DFT results

| crystal | system | theory | remark | result |
|---|---|---|---|---|
| gas-phase dissociation YCl2(NHMe) → YCl(NHMe) + Cl | - | CCSD(T)//ωB97X-D3(BJ) | not checked against measurements | BDE at 0 K 5.38 eV |
| NH2 adsorbed on bare β-Ga2O3(010) | coverage 0.73 per nm², intact | rev-vdW-DF2//r2SCAN+rVV10 | not checked against measurements; the gap nearly closes, so it's sensitive to the cell and method; the surface is metastable, as it has a lower form | E<sub>slab</sub>+ads − E<sub>slab</sub> − E<sub>ads</sub>,free -3.15 eV |
| silicon-I | bismuth substitutional, ground-state structure at each charge state q | r²SCAN | - | principal value of the isotropic elastic dipole tensor, P, for q = +1 and E<sub>F</sub> = E<sub>VBM</sub> (positive = expansive) 9.6 eV |
| short-circuited metal-ferroelectric-metal capacitor of P4mm PbTiO<sub>3</sub>(001) with SrO-terminated SrNbO<sub>3</sub>(001) as the metal | thickness 17 cation planes, terminated by TiO<sub>2</sub>, SrNbO<sub>3</sub> in the cubic perovskite structure strained to match the ferroelectric, abrupt junctions, single-domain state | r2SCAN+rVV10 | not checked against measurements; carriers spilled into the film in r2SCAN+rVV10, so barriers and fields reflect a pinned band edge, not the interface | out-of-plane polarization ratio P<sub>mid</sub>-film/P<sub>bulk</sub> 82 % |
| lithium–thallium neutral-atom pair in isolation | unrestricted formalism, lowest electronic state obtained | scalar-relativistic r2SCAN | - | total spin squared ⟨S²⟩ at an interatomic distance of 0.125 Å 2.01; total spin squared ⟨S²⟩ at an interatomic distance of 0.15 Å 2.01; total spin squared ⟨S²⟩ at an interatomic distance of 0.2 Å 2.01; total spin squared ⟨S²⟩ at an interatomic distance of 0.25 Å 2.01; total spin squared ⟨S²⟩ at an interatomic distance of 0.3 Å 2.01; total spin squared ⟨S²⟩ at an interatomic distance of 0.35 Å 2.01 |
| aqueous conversion of [In(N2H5)(OH)(H2O)4]³⁺ (octahedral, singlet, ligand bound by 1 amine N, protonated at amine N) to [In(N2H4)(H2O)5]³⁺ (octahedral, singlet, ligand bound by 1 amine N) | balanced by liquid water; ligand, in any protonation state: hydrazine | ωB97M-V/SMD//B3LYP-D4 with 12 explicit outer waters and a learned potential's vibrations | not checked against measurements; unsure by about 10 kJ/mol | change in standard Gibbs free energy at 25 °C 19.0 kJ mol⁻¹ |
| the reaction Mo(CH2CHCH2)(Cp)* → Mo(CH2CHCH2)* + (Cp)* on Mo(110) | - | harmonic transition-state theory on optB88-vdW//rev-vdW-DF2 | the same calculation in rev-vdW-DF2 missed its lab check on barriers; close to its periodic image, so may depend on the cell's size; DFT didn't follow the whole path | log10 k<sub>fwd</sub> (s⁻¹) at 200 °C 3.2; log10 k<sub>fwd</sub> (s⁻¹) at 300 °C 4.8; log10 k<sub>fwd</sub> (s⁻¹) at 400 °C 6.0; common logarithm of the rate constant of the back reaction in s⁻¹ per site, at 300 °C and unit coverages 4.0 |
| amorphous multicomponent oxide with In, Ga and Zn cations in a mole ratio of 1:1:4 | Zn atom (bonded to 5 O; 3.52 Å from the defect) at an O vacancy holding one H (charge +1; as H on metal; the missing O was bonded to 1 In, 1 Ga and 1 Zn; nearest metals In at 1.8 Å, Zn at 2.5 Å, Ga at 2.6 Å, In at 3.2 Å and Zn at 3.4 Å) | r²SCAN | such values missed their lab check; a learned potential made the glass; the sign means little, as η is near 1 | ⁶⁷Zn quadrupolar coupling constant C_Q 22.8 MHz; EFG tensor asymmetry 0.95 |